{"formula": "Al-site Mn at the commensurate IrAl(110)/TaN(0001) heterointerface, with TaN in the WC structure type and Ta-terminated", "case": "most stable site, solute coverage 1 atom per 1.14 nm², 9:16 coincidence cell, 5.9° rotation, TaN strained -0.4% and -4.2%", "xc": "r2SCAN", "remark": "an idealized interface, with no sites tried inside the TaN", "minimum Mn-Ir distance from the solute [Å]": 2.57, "minimum Mn-Ta distance from the solute [Å]": 2.68, "minimum Mn-Al distance from the solute [Å]": 2.93, "QTAIM charge of the Mn solute [e]": 0.74, "Hirshfeld-partitioned magnetic moment of solute Mn [μ_B]": 3.62, "volume of the Voronoi polyhedron around the Mn solute [Å3]": 14.7}